Computed values

ZrO$_2$($\bar{1}$11) (monoclinic, hydroxylated, bridging OH at 4.5 nm⁻²), surface Zr atom (bonded to 6 O, and to O of the adsorbate; 1.8 Å below the adsorbate-free surface's top heavy atom) beside intact adsorbed MoO2Cl2, coverage 0.75 per nm²
functional: PBEsol ΔSCF on r2SCAN+rVV10 geometries
remark: its lab check passed, but had no case like this; a bond of the surface opens; less sure for a transition metal in a compound
ΔE$_B$(Zr 3d5/2) relative to the substrate line: 0.11 eV

(101) face of alpha-cristobalite SiO$_2$ carrying 4.9 hydroxyls per square nanometre as single silanols, Zr atom (in C4H14N3Zr; bonded to 3 N, and to 2 O of the surface) of the adsorbed product of the step O-Zr(NMe2)3* + NH3 → O-Zr(NH2)(NMe2)2* + HNMe2 (earlier: Zr(NMe2)4 binds at O-H and loses NMe2 as HNMe2), coverage 0.61 per nm²
functional: PBEsol ΔSCF on r2SCAN+rVV10 geometries
remark: not checked against measurements; the product may have lower forms; less sure for a transition metal in a compound
core-level Zr 3d5/2 binding-energy shift (relative to Zr bonded to 4 N in gaseous Zr(NMe2)4): 1.00 eV